Computed values

Within LAK on r2SCAN geometries, an O atom (bonded to 1 In and 3 Zn at 1.95 to 2.24 Å) in amorphous multicomponent oxide with In, Ga and Zn cations in a mole ratio of 2:1:3 (pristine structure from quench run 7) (remark: such values missed their lab check; a learned potential made the glass) is found to have a ¹⁷O quadrupolar coupling constant C_Q of -1.90 MHz.
Within r2SCAN+rVV10, the band of the bend of CH bonded to two C and Cu (mixed with the bend of CH bonded to two C and Ru; the 6th highest in wavenumber of 8 such; one mode per cell) at the reacting site after the step RuCp2 → Ru(C5H5)* + C5H5* on adsorbate-free Cu(111) (A_cell = 0.9 nm²) (remark: such values missed their lab check in r2SCAN+rVV10; the product may have lower forms) is found to have a harmonic normal-mode frequency of 812 cm^-1.
Within r2SCAN+rVV10, the reaction O(surface) + 2 HCl(g) → 2 Cl(surface) + H2O(g) on m-WO3(001), clean before modification, with 0.9 O nm⁻² converted to 2 Cl each (A = 1.08 nm² per surface cell) (remark: not checked against measurements) is found to have an average reaction energy from zero to this coverage of -0.43 eV.
Within r²SCAN, Pt_i in V2AlC (P63/mmc) (remark: not checked against measurements) is found to have a heat of solution of Pt from bulk platinum of 1.66 eV.
Within RPBE, Mg diffusion in bulk Rh (remark: the same calculation in r2SCAN missed its lab check) is found to have an energy of substitutional Mg relative to the lowest-energy Mg configuration there of 0.00 eV and a relative energy of the substitutional Mg–vacancy pair on Rh sites, referenced to the most stable Mg state there of 1.64 eV.
Within r2SCAN-D4//ωB97X-D3(BJ), an intermediate in the gas-phase ligand-exchange reaction WBr5 + BCl3 → WBr4Cl + BBrCl2 (spin doublet, holding both the reactant bond and the product bond) (remark: not checked against measurements; strong spin-orbit coupling is left out) is found to have a relative enthalpy at 298 K (vs. separated reactants) of 3.8 kJ/mol.
the sulfur vacancy near the interface between hexagonal BN and monolayer MoS2 (at a depth of 1.5 Å in single-layer MoS2 from interface 1) was studied in HISS (remark: one site in one model; one charge is only metastable; includes a wider rearrangement of the stack; a broken-symmetry spin state; the same calculation in HSE06 missed its lab check), where its Fermi level at the -1/-2 charge-state crossover, relative to the monolayer MoS2 VBM equals 2.16 eV.
polar orthorhombic (Pca21) HfO2 with S on 1.56% of the anion sites (stress-free, Hf32O63S cell) was studied in r2SCAN+rVV10, where its mean static k value at fixed strain equals 21.4, its low-frequency dielectric constant along [100], the long axis, at constant strain equals 19.2, its constant-strain static dielectric constant, b-axis component equals 23.2 and its εc at fixed strain (static, polar axis) equals 21.8.
Within r²SCAN, the complex formed by two interstitial oxygen atoms in Mo (Im-3m) (108 atoms in the defect-free supercell) (remark: not checked against measurements; the interaction reaches far, so further shells and periodic images may matter; only an order of magnitude, with no vibrational entropy) is found to have a common logarithm of the equilibrium pair formation constant at 100 °C (pairs over the product of unbound solutes, each normalised per host atom, at infinite dilution) of 12.7 and a common logarithm of the equilibrium pair formation constant at 400 °C (pairs over the product of unbound solutes, each normalised per host atom, at infinite dilution) of 7.1.
Ga_Ge in argutite (GeO2) (charge 0, spin 1/2, about Cs symmetry, nucleus: Ge with 6 O at 1.83 to 1.97 Å, 1.97 Å from the atom with the most spin) was studied in HSE06, where its CQ(⁷³Ge) equals 23.1 MHz, its quadrupolar asymmetry parameter ηQ equals 0.06, its net spin within the atom's Voronoi cell equals -0.008 electrons, its s-projected spin magnetization within the atom's PAW sphere equals -0.003 electrons, its PAW-sphere p spin population of the atom equals -0.007 electrons and its atomic d spin population ρd (PAW sphere) equals -0.002 electrons.
Within rev-vdW-DF2, the reaction Ni(dmap)2(g) + 2 Al(C2H5)3(g) → Ni(s) + 2 Al(C2H5)2(dmap)(g) + 2 C2H4(g) + H2(g) (dmap: 1-dimethylamino-2-propoxide) (remark: this method missed its lab check, putting depositions too far uphill) is found to have a reaction energy without zero-point or thermal corrections of -2.33 eV, a ΔrG at 200 °C, pi = 1 bar for every gas of -3.65 eV, a ΔrG at 300 °C, pi = 1 bar for every gas of -3.88 eV and a ΔrG at 400 °C, pi = 1 bar for every gas of -4.11 eV.
A Ga atom (bonded to 6 O; 3.90 Å from the defect) at interstitial H (charge -1; as H on metal; nearest metals Ga at 1.5 Å, Ga at 2.6 Å, Ga at 2.6 Å, Ga at 2.7 Å and Ga at 3.4 Å) in glassy Ga2O3 was studied in LAK on r2SCAN geometries (remark: such values missed their lab check; a learned potential made the glass; usually not the lowest form at this charge), where its ⁷¹Ga quadrupole coupling C_Q (eQV_zz/h) equals 9.2 MHz.
the gas-phase reaction In(CH3)I2 + HI → InI3 + CH4 was studied in ωB97X-D3(BJ), where its molar activation entropy from infinitely separated reactants along the singlet reaction path at 1 bar and 298 K equals -151.4 J/(mol K) and its zero-point energy correction to the activation enthalpy from separated reactants (singlet pathway) equals -1.3 kJ/mol.
Within ωB97M-V/SMD//B3LYP-D4, the first intermediate in the aqueous cleavage of the Si-Sn bond of SiH2(OH)-SnH3 (a cluster model of SiGeSn) by F⁻ (3 further explicit waters, etchant at 1 mol/L, associative path; at this point: adduct) is found to have a Wiberg bond order (WBO) of the silicon–tin bond to the leaving group of 0.91, an intrinsic atomic orbital partial charge on the central silicon atom of 0.89 e, an intrinsic atomic orbital (IAO) charge of the departing tin of 0.38 e and a Wiberg bond index (WBI) for the new Si-F bond of 0.37.
Within HSE06, a Zn atom (bonded to 4 O at 1.87 to 2.01 Å; 2.2 Å from the defect's centre; 2.6 Å into the amorphous In3GaZn2O8 from the interface) at an O vacancy (charge +2; 1.1 Å into the amorphous In3GaZn2O8 from the interface) in a stack of amorphous Al2O3 on amorphous In3GaZn2O8 (remark: one small model of the interface; includes a wider rearrangement of the stack) is found to have an IAO-derived net atomic charge q(Zn) in the ground state of 1.52 e.
Within r²SCAN, an In atom (bonded to 6 O; 2.58 Å from the defect) at an O vacancy (charge +2; the missing O was bonded to 1 In and 2 Ga; nearest metals Ga at 2.3 Å, Ga at 2.4 Å, In at 2.6 Å, Zn at 2.8 Å and Ga at 3.1 Å) in amorphous In-Ga-Zn oxide (In:Ga:Zn = 2:3:1) (remark: such values missed their lab check, which had only other elements; a learned potential made the glass; includes a lasting rearrangement of the glass) is found to have a ¹¹⁵In quadrupolar coupling constant C_Q of -287 MHz and a ηQ of 0.73.